First-principles data

| crystal | space group | method | density of states within about 0.2 eV of the Fermi level [states/eV per atom] | spin polarisation near the Fermi level [%] | largest spin moment on one atom [μB] |
|---|---|---|---|---|---|
| tetragonal Ni3Fe2Mn | P4/mmm, tetragonal | PBE | 1.049 | 0.62 | 2.667 |